YbTaO₄ [I4₁/amd, #141] was studied in PBEsol, where its CBM effective mass equals 0.55 m_0. Within PBEsol, Ta₃TiC₂Pb₂ [P3m1, #156] is found to have a calculated E_gap of 0.00 eV. Within HSE06, NpSb₂ [P4/nmm, #129] (remark: not the ground state) is found to have a net magnetic moment μ of 1.06 Bohr magnetons per atom. ordered Ag₂ZnSn₀.₅Si₀.₅O₄ [P1, #1] (biaxially strained by -2.4% in the (100) plane) was studied in HSE06, where its longest Sn bond length in the first coordination shell equals 1.948 Å and its ε_⊥ (normal to the (100) plane) equals 2.823 %. Mg₂CdPbSeTe₃ [Pm, #6] was studied in rSCAN, where its CBM effective mass equals 0.27 m_0. Ni₃Pt₅Si₄ [I-42m, #121] (I-42m-ordered, unlike-pair fraction 75%) was studied in LAK (remark: doubtful: it includes the strain energy of another functional's geometry), where its E_form equals -0.62 eV per atom. Within CAM-B3LYP, KLuTe2 [R-3m] is found to have a calculated minimum direct band gap of 5.796 eV. Within HSE06@PBE, cubic K2SnCl6 [Fm-3m] (-2% biaxial strain in the (001) plane) is found to have a calculated minimum direct band gap of 3.639 eV. FrTlMnF₅ [Pmmm, #47] was studied in PBEsol, where its volume per atom equals 20.3 Å³/atom. Within r2SCAN, Lu2NO [Fd-3m] is found to have a calculated E_gap of 0.00 eV. Fe₃Al [I4/mmm, #139] (biaxially strained by -1% in the (001) plane) was studied in EAM (force field), where its volume per atom equals 12.4 Å³/atom. Mg2GaSbN4 [Pmc21] was studied in PBEsol, where its CBM effective mass equals 0.14 m_0. Within HSE06, ThZrTiO₆ [Cm, #8] (remark: doubtful: two programs disagree under PBEsol) is found to have a CBM effective mass of 2.70 m_0. MoPd7 [I4/mmm] (-2.25% biaxial strain in the (100) plane, other dimensions held) was studied in r²SCAN+SOC, where its mean density of states in a window of roughly ±0.2 eV centred on E_F equals 0.799 states/eV per atom. Within BEEF-vdW, TiPtRu₂ [P2₁/m, #11] (remark: doubtful: it includes the strain energy of another functional's geometry) is found to have an E_form of -0.42 eV per atom. Within PBEsol+D3(BJ), CaPbCu₄O₆ [P2₁/m, #11] (remark: doubtful: it includes the strain energy of another functional's geometry) is found to have an E_form of -1.03 eV per atom. TiMn₄Mo [F-43m, #216] was studied in TPSS, where its volume per atom equals 12.2 Å³/atom. ordered Hg₀.₄Zn₀.₆Te [I-4m2, #119] (biaxially strained by -1.5% in the (001) plane) was studied in r2SCAN, where its volume per atom equals 30.8 Å³/atom. As measured, AgGaSe2 (I-42d) has a band gap of 1.83 eV (chalcopyrite, 300 K). chalcopyrite AgGaSe2 [I-42d] was studied in revPBE0, where its calculated minimum direct band gap equals 2.121 eV. ordered Cd₀.₇₅Hg₀.₂₅Te [Fmm2, #42] was studied in r2SCAN, where its CBM effective mass equals 0.06 m_0. Within r2SCAN, ordered In₀.₂₅Ga₀.₇₅P₀.₇₅As₀.₂₅ [R3m, #160] is found to have a lattice constant a of 3.962 Å, a unit-cell parameter c of 39.14 Å, a calculated density of 4.604 g/cc and a ⟨d_NN⟩ of 2.405 Å. MgHfN2 [P3m1] was studied in HSE06, where its lattice constant a equals 3.249 Å, its unit-cell parameter c equals 5.429 Å, its calculated density equals 7.720 g/cc, its ⟨d_NN⟩ equals 2.074 Å, its shortest bond length from Mg to its first coordination sphere equals 2.016 Å and its longest Mg bond length in the first coordination shell equals 2.154 Å. Within PBEsol, AgTiBi2Te4 [P2/m] (at 2 GPa) is found to have a volume per atom of 26.0 Å³/atom. Sc₂IrCu [Fm-3m, #225] was studied in HISS, where its C44 equals 62.42 GPa, its ν (Hill average) equals 0.330, its longitudinal sound speed in the polycrystalline material equals 4.906 km s⁻¹, its transverse elastic wave velocity in the polycrystal equals 2.470 km s⁻¹ and its Debye temperature (elastic) equals 322.1 K. Within r²SCAN+rVV10, MoTa₂Se₃Te₃ [P3m1, #156] is found to have an E_form of -0.54 eV per atom. Within r2SCAN, ZnPbO₃ [R32, #155] (R32-ordered, unlike-pair fraction 57%) is found to have an energy difference ΔE with respect to the R3c ordered configuration of 11.73 meV atom⁻¹. Cu₂SnSb [P-6m2, #187] was studied in PBEsol (remark: doubtful), where its mean Fermi velocity ⟨v_F⟩ equals 8.506 10⁵ m/s. Within PBEsol, TaCrIr6 [P4/mmm] is found to have a mean density of states in a window of roughly ±0.2 eV centred on E_F of 0.653 states/eV per atom, a spin polarisation in the vicinity of the Fermi level of 38.26 % and a largest on-site spin moment of 1.607 Bohr magnetons. Pb2MnWO6 [C2/m] was studied in r2SCAN, where its volume per atom equals 13.2 Å³/atom. antiperovskite Ba3SnO [Pm-3m] was studied in MACE-MPA-0 (machine-learned potential) (remark: without LO-TO splitting), where its highest Γ-point phonon frequency equals 127 cm⁻¹. Ca3CoO [Pm-3m] was studied in r²SCAN-L (remark: doubtful), where its net magnetic moment μ equals 0.17 Bohr magnetons per atom. Within PBEsol, Pb2CSn [Ama2] is found to have an E_form of 0.75 eV per atom.